First-principles data

[HSEsol] AgAuSn2 [P4/mmm, #123], cell parameters taken from AgInSn2 (remark: doubtful): mean Fermi velocity = 9.242 10⁵ m/s